{"formula": "OH-terminated α-cristobalite SiO2(101) with 4.9 single Si-OH groups per nm²", "case": "band of the umbrella of CH3 bonded to Si (3 modes per cell) at the reacting site before the step O-SiMe3* + SiH(NMe2)3 → O-SiH(NMe2)2* + SiMe3(NMe2) (earlier: SiMe3(NMe2) binds at O-H and loses NMe2 as HNMe2), cell covering 1.6 square nanometres", "xc": "r2SCAN+rVV10", "remark": "such values missed their lab check in r2SCAN+rVV10", "minimum harmonic wavenumber among the band's modes [cm-1]": 1268, "highest harmonic frequency in the band [cm-1]": 1279}
{"formula": "otherwise hydrogen-covered silicon (111) face", "case": "band of the rock of SiH3 bonded to Si (2 modes per cell) at the reacting site after the step Si2H6(g) → Si2H5* + H* (at two neighbouring top atoms (bare Si and bare Si)), cell covering 1.2 square nanometres", "xc": "r2SCAN+rVV10", "remark": "the product may have lower forms", "minimum harmonic wavenumber among the band's modes [cm-1]": 501, "highest harmonic frequency in the band [cm-1]": 518, "harmonic IR band position for out-of-plane polarization [cm-1]": 501, "ν̃_harm for in-plane polarised light [cm-1]": 512}
{"formula": "clean (111) surface of iridium", "case": "band of the antisymmetric C-H stretch of CH3 bonded to Al (2 modes per cell) at the reacting site before the step Cl* + AlMe2* → AlMe2Cl (earlier: AlMe2Cl monomer dissociates at its bond to Cl), cell covering 1.0 square nanometres", "xc": "r2SCAN+rVV10", "remark": "such values missed their lab check in r2SCAN+rVV10", "minimum harmonic wavenumber among the band's modes [cm-1]": 3093, "highest harmonic frequency in the band [cm-1]": 3099}
{"formula": "bare amorphous InGaZnO4", "case": "band of the antisymmetric C-H stretch of CH3 bonded to Ga (2 modes per cell) at the reacting site after the step AlMe2* → AlMe* + Me* (earlier: AlMe3 monomer dissociates at its bond to Me), 1.2 nm² cell", "xc": "r2SCAN+rVV10", "remark": "such values missed their lab check in r2SCAN+rVV10; one small patch, and a learned potential made the glass; the product may have lower forms", "minimum harmonic wavenumber among the band's modes [cm-1]": 3114, "highest harmonic frequency in the band [cm-1]": 3135}